Within r²SCAN, La on Hf's site next to La on Zr's site in HfZrO4 in Pc (an ordered alloy, in its lowest form at each charge) (remark: the pair may not be bound; not checked against measurements) is found to have a P_min (q = -2, E_F at VBM), lowest principal value of the elastic dipole tensor P_ij (P > 0 for expansion) of 31.3 eV, a median eigenvalue of P_ij for q = -2 and E_F = E_v (positive = lattice expansion) of 37.2 eV and a highest principal component of the elastic dipole tensor, P_max (charge state -2, Fermi level at the valence band maximum, positive for expansion of the host) of 51.3 eV.

Within r²SCAN, the Y-Li pair (Y(Hf)–Li(i)) in monoclinic HfO2 (lowest-energy configuration for each charge state) (remark: not checked against measurements) is found to have a lowest eigenvalue of the elastic dipole tensor in charge state 0 (positive for lattice expansion) of 7.3 eV, a P_2 (q = 0), elastic dipole tensor eigenvalue with P_1 ≤ P_2 ≤ P_3 (positive for expansion) of 10.3 eV and a maximum eigenvalue of the elastic dipole tensor P_ij for q = 0 (positive = expansive) of 18.7 eV.

Within HSE, the Ga-N pair (GaIn–NO) in bixbyite In2O3 in No. 206 (lowest-energy configuration for each charge state) (remark: not checked against measurements) is found to have a P_min (q = +1, E_F at VBM), lowest principal value of the elastic dipole tensor P_ij (P > 0 for expansion) of -12.9 eV, a median eigenvalue of P_ij for q = +1 and E_F = E_v (positive = lattice expansion) of -4.1 eV and a highest principal component of the elastic dipole tensor, P_max (charge state +1, Fermi level at the valence band maximum, positive for expansion of the host) of 3.7 eV.

The Li-vacancy pair (LiBe–VO) in wurtzite BeO (lowest-energy configuration for each charge state) was studied in HSE (remark: not checked against measurements), where its P_min (q = +1, E_F at VBM), lowest principal value of the elastic dipole tensor P_ij (P > 0 for expansion) equals 6.8 eV, its median eigenvalue of P_ij for q = +1 and E_F = E_v (positive = lattice expansion) equals 10.8 eV and its highest principal component of the elastic dipole tensor, P_max (charge state +1, Fermi level at the valence band maximum, positive for expansion of the host) equals 13.0 eV.

Interstitial As (As(i)) in rhombohedral AlLaO3 (lowest-energy state along the hop path) was studied in HSE (remark: rough, as the host's stress is far from linear; not checked against measurements), where its P_min (q = +3, E_F at VBM), lowest principal value of the elastic dipole tensor P_ij (P > 0 for expansion) equals 22.6 eV, its median eigenvalue of P_ij for q = +3 and E_F = E_v (positive = lattice expansion) equals 24.6 eV and its highest principal component of the elastic dipole tensor, P_max (charge state +3, Fermi level at the valence band maximum, positive for expansion of the host) equals 50.1 eV.

The Al-O pair (AlSi–OC) in 3C-SiC (lowest-energy configuration for each charge state) was studied in r²SCAN (remark: not checked against measurements), where its P_min (q = +1, E_F at VBM), lowest principal value of the elastic dipole tensor P_ij (P > 0 for expansion) equals 1.0 eV, its median eigenvalue of P_ij for q = +1 and E_F = E_v (positive = lattice expansion) equals 1.9 eV and its highest principal component of the elastic dipole tensor, P_max (charge state +1, Fermi level at the valence band maximum, positive for expansion of the host) equals 1.9 eV.

The Al-Pt pair (AlSi–PtSi) in Si (lowest-energy configuration for each charge state) was studied in r²SCAN, where its P_min (q = +1, E_F at VBM), lowest principal value of the elastic dipole tensor P_ij (P > 0 for expansion) equals 0.6 eV, its median eigenvalue of P_ij for q = +1 and E_F = E_v (positive = lattice expansion) equals 3.0 eV and its highest principal component of the elastic dipole tensor, P_max (charge state +1, Fermi level at the valence band maximum, positive for expansion of the host) equals 3.0 eV.

Within r²SCAN, the S–vacancy pair (SGe–VGe) in Ge (lowest-energy configuration for each charge state) (remark: the spin is unsure) is found to have a lowest eigenvalue of the elastic dipole tensor in charge state 0 (positive for lattice expansion) of -10.8 eV, a P_2 (q = 0), elastic dipole tensor eigenvalue with P_1 ≤ P_2 ≤ P_3 (positive for expansion) of -10.8 eV and a maximum eigenvalue of the elastic dipole tensor P_ij for q = 0 (positive = expansive) of 1.2 eV.

Within DD-r2SCAN, the C-Y pair (CAl–YAl) in α-Al2O3 (lowest-energy configuration for each charge state) (remark: not checked against measurements) is found to have a P_min (q = -1, E_F at VBM), lowest principal value of the elastic dipole tensor P_ij (P > 0 for expansion) of 20.9 eV, a median eigenvalue of P_ij for q = -1 and E_F = E_v (positive = lattice expansion) of 24.8 eV and a highest principal component of the elastic dipole tensor, P_max (charge state -1, Fermi level at the valence band maximum, positive for expansion of the host) of 32.6 eV.

The S-Ti pair (SN–TiAl) in AlN (aluminum nitride) (lowest-energy configuration for each charge state) was studied in HSE (remark: not checked against measurements), where its lowest eigenvalue of the elastic dipole tensor in charge state 0 (positive for lattice expansion) equals 19.0 eV, its P_2 (q = 0), elastic dipole tensor eigenvalue with P_1 ≤ P_2 ≤ P_3 (positive for expansion) equals 24.9 eV and its maximum eigenvalue of the elastic dipole tensor P_ij for q = 0 (positive = expansive) equals 24.9 eV.

Within r²SCAN, Hf on Si's site next to interstitial Cu in α-quartz SiO2 in P3221 (in its lowest form at each charge) (remark: the supercell may bias an open shell's anisotropy; not checked against measurements) is found to have a P_min (q = +2, E_F at VBM), lowest principal value of the elastic dipole tensor P_ij (P > 0 for expansion) of -4.1 eV, a median eigenvalue of P_ij for q = +2 and E_F = E_v (positive = lattice expansion) of 2.7 eV and a highest principal component of the elastic dipole tensor, P_max (charge state +2, Fermi level at the valence band maximum, positive for expansion of the host) of 12.2 eV.

Within HSE, S on O's site next to a vacancy of O in anatase TiO2 in I41/amd (in the lowest form on its migration path) (remark: a rival form or path lies close; not checked against measurements) is found to have a P_min (q = +2, E_F at VBM), lowest principal value of the elastic dipole tensor P_ij (P > 0 for expansion) of 12.9 eV, a median eigenvalue of P_ij for q = +2 and E_F = E_v (positive = lattice expansion) of 17.3 eV and a highest principal component of the elastic dipole tensor, P_max (charge state +2, Fermi level at the valence band maximum, positive for expansion of the host) of 21.6 eV.